Calculated properties

Compound & System & Method & Remark & Result \\
\hline
reaction Ti(CH3CH(CH3)O)* → Ti* + CH3CH(CH3)O* on Si-terminated C49-TiSi2(021) (axes a < c < b) & - & rev-vdW-DF2 & this method puts whole depositions too far uphill & ΔE$_{rxn}$ (species adsorbed separately) 0.45 eV \\
elementary step CHOH* + * → COH* + H* on Rh(211) & - & optB88-vdW//rev-vdW-DF2 & not checked against measurements & ΔE$_{rxn}$ (species adsorbed separately) -0.32 eV \\
surface reaction cyclo[CH(SiI$_2$)CHCHCHCH](ads) → cyclo[CH(SiI)CHCHCHCH](ads) + I(ads) on IrSi(011) (Si termination, b < a < c setting) & - & RPBE//rev-vdW-DF2 & not checked against measurements & ΔE$_{rxn}$ (species adsorbed separately) -0.34 eV \\
amorphous Al$_2$O$_3$ with 7.2 OH/nm² & reaction O-[C3H9Si]* + GaMe3 → O-GaMe2* + [C3H9Si]Me (GaMe3 = trimethylgallium) at a full inhibitor layer of (dimethylamino)trimethylsilane (bound by SiMe3(NMe2) + H* → SiC3H9* + C2H7N; 2.7 per nm²), less one molecule per cell,, A = 1.11 nm² per cell & HSE06-D3(BJ)//r²SCAN+rVV10 & not checked against measurements; one patch of a glass that a learned potential made; the slab has a lower form & ΔE$_{rxn}$ (separated reactants → adsorbed products) 0.00 eV; ΔE, separated reactants → separated products 0.61 eV \\
splitting of adsorbed SiO into oxygen and silicon adatoms on the PtSi(011) face terminated by its silicon layer (axes chosen so that b < a < c) & - & optB88-vdW//rev-vdW-DF2 & not checked against measurements; the surface itself rearranges & ΔE$_{rxn}$ (species adsorbed separately) 0.92 eV \\
MoO* + * → Mo* + O* on Mo(110), with * a surface site & - & rev-vdW-DF2 & this method puts whole depositions too far uphill & ΔE$_{rxn}$ (species adsorbed separately) -0.46 eV \\
the reaction CH3C(CH3)C(CH3)CH3* → CH3C(CH2)C(CH3)CH3* + H* on Ru(10-15) & - & optB88-vdW//rev-vdW-DF2 & not checked against measurements & ΔE$_{rxn}$ (species adsorbed separately) -0.49 eV \\
elementary step CO$_2$* + * → CO* + O* on W(110) & - & rev-vdW-DF2 & not checked against measurements & ΔE$_{rxn}$ (species adsorbed separately) -1.52 eV \\
bare Co(0001) surface & reaction [C6H5N]H* + HfCl4 → [C6H5N]HfCl3* + HCl at a full inhibitor layer of aniline (bound by aniline → C6H6N* + ½ H2; 2.0 per nm²), A = 1.47 nm² per cell & rev-vdW-DF2//r²SCAN+rVV10 & not checked against measurements; the separated products may be too high & ΔE, separated reactants → separated products -0.56 eV \\
the reaction Al(C2H5)2(EtCp)* → Al(C2H5)(EtCp)* + C2H5* on Al/Ir-terminated IrAl(110) & - & rev-vdW-DF2 & this method puts whole depositions too far uphill & ΔE$_{rxn}$ (species adsorbed separately) -0.23 eV \\
hydroxylated wurtzite ZnO(0001), with 5.6 bridging OH per nm² & reaction O-H* + HfCl4 → O-HfCl3* + HCl, 1.08 nm² cell & ωB97M-V//r²SCAN+rVV10 & not checked against measurements; other bonds change too; the polar slab has an unscreened field & ΔE$_{rxn}$ (separated reactants → adsorbed products) -2.87 eV; ΔE, separated reactants → separated products -2.24 eV; energy cost of desorbing the volatile by-product 0.63 eV \\
amorphous SiOCN with 11 at.% H (Si$_{40}$O$_{40}$N$_{18}$C$_{10}$H$_{14}$ model) & reaction Si-O + H2O → Si-OH + H-O of one molecule with one Si-O bond, lowest obtained in a survey of bonds of the same type & r²SCAN+rVV10 & this method missed its lab check on reaction energies; the glass is a bond-switching model & ΔE$_r$ with respect to the isolated gas molecule and the empty glass host (exothermic if < 0) -1.16 eV \\
reaction HCl* → Cl* + H* on Al/Ni-terminated NiAl(110) precovered with 8.5 O per nm² & in-plane cell area 0.94 nm² & optB88-vdW//rev-vdW-DF2 & not checked against measurements; the surface itself rearranges; the layer rearranges into a higher form than its reference, and a lower one may exist & ΔE$_{rxn}$ (species adsorbed separately) -0.58 eV \\
cleavage of chlorine from surface-bound SiCl$_2$I$_2$, with SiClI$_2$ and Cl both staying adsorbed, on TaSi$_2$(10$\bar{1}$2) terminated by silicon & - & optB88-vdW//rev-vdW-DF2 & not checked against measurements & ΔE$_{rxn}$ (species adsorbed separately) -1.31 eV \\
Si0.5Ge0.5(100)-(2×1), with one H on each dimer atom & reaction Ge-H* + PH3 → Ge-PH2* + H2, 1.22 nm² cell & r²SCAN+rVV10 & not checked against measurements; one random arrangement of the alloy & ΔE$_{rxn}$ (separated reactants → adsorbed products) -0.34 eV; ΔE, separated reactants → separated products -0.32 eV; energy cost of desorbing the volatile by-product 0.03 eV \\
amorphous InGaZnO$_4$ with 6.9 OH/nm² & reaction aniline → NHPh* + H* (by N-H scission), A = 1.16 nm² per cell & r²SCAN+rVV10 & not checked against measurements; one patch of a glass that a learned potential made; the slab has a lower form & ΔE$_{rxn}$ (separated reactants → adsorbed products) -1.29 eV \\
methyl-functionalized amorphous SiO$_2$ (model of SiOCH) with 2.8 Si-CH$_3$/nm² and 1.4 OH/nm² & reaction O-H* + MoO2Br2 → O-MoO2Br* + HBr, A = 1.45 nm² per cell & HSE06-D3(BJ)//r²SCAN+rVV10 & not checked against measurements; one patch of a glass that a learned potential made; the slab may have a lower form & ΔE$_{rxn}$ (separated reactants → adsorbed products) -0.55 eV; ΔE, separated reactants → separated products -0.17 eV; energy cost of desorbing the volatile by-product 0.39 eV \\
hydroxylated monoclinic ZrO$_2$($\bar{1}$11) facet bearing 4.5 bridging OH groups per square nanometer & reaction O-[C3H9Si]* + Hf(NMe2)4 → O-Hf(NMe2)3* + [C3H9Si]NMe2 (Hf(NMe2)4 = tetrakis(dimethylamido)hafnium) at a full inhibitor layer of (dimethylamino)trimethylsilane (bound by SiMe3(NMe2) + H* → SiC3H9* + C2H7N; 3.0 per nm²), less one molecule per cell,, A = 1.33 nm² per cell & ωB97M-V//r²SCAN+rVV10 & not checked against measurements & ΔE$_{rxn}$ (separated reactants → adsorbed products) -0.31 eV \\
amorphous TiO$_2$ with 4.1 OH/nm² & reaction O-H* + Mo(MeCp)(CO)2(NO) → O-Mo(CO)2(NO)* + MeCpH (Mo(MeCp)(CO)2(NO) = dicarbonyl(methylcyclopentadienyl)(nitrosyl)molybdenum), A = 1.46 nm² per cell & rev-vdW-DF2//r²SCAN+rVV10 & not checked against measurements; one patch of a glass that a learned potential made & ΔE$_{rxn}$ (separated reactants → adsorbed products) -0.39 eV; ΔE, separated reactants → separated products 0.65 eV; energy cost of desorbing the volatile by-product 1.04 eV \\
Ru(OH)* dissociation to RuO* + H* over the Ru/Si-terminated CsCl-type RuSi(110) slab & - & r²SCAN+rVV10//rev-vdW-DF2 & this method puts whole depositions too far uphill & ΔE$_{rxn}$ (species adsorbed separately) 0.69 eV \\
amorphous Si$_{28}$B$_6$P$_4$O$_{75}$ (BPSG, 3 B : 2 P : 14 Si) & reaction Si-O + NH3 → Si-NH2 + H-O of one molecule with one Si-O bond, attack at Si in 4-fold O coordination, leaving O attached to 1 P and 1 Si with a bond angle of 151°, at one 1.63 Å bond selected for a low-energy TS & r²SCAN on r²SCAN+rVV10 geometries & the same calculation in r2SCAN+rVV10 missed its lab check on reaction energies; the glass is a bond-switching model & ΔE$_r$ with respect to the isolated gas molecule and the empty glass host (exothermic if < 0) 0.18 eV \\
H loss from BHN(C(CH$_3$)(NCH$_3$))(CH$_3$)* to give BN(C(CH$_3$)(NCH$_3$))(CH$_3$)* + H* on the Cu(111) facet & - & r²SCAN+rVV10//rev-vdW-DF2 & not checked against measurements & ΔE$_{rxn}$ (species adsorbed separately) -0.05 eV \\
SiCl$_2$CH$_3$* → CH$_3$* + SiCl$_2$* reaction on nickel-terminated δ-Ni$_2$Si(100) (axes b < a < c) & - & r²SCAN+rVV10//rev-vdW-DF2 & not checked against measurements & ΔE$_{rxn}$ (species adsorbed separately) 0.52 eV \\
CH$_2$C* dissociation into CH$_2$* and C* on the Si-terminated Mo$_3$Si(110) surface & - & r²SCAN+rVV10//rev-vdW-DF2 & not checked against measurements & ΔE$_{rxn}$ (species adsorbed separately) 1.16 eV \\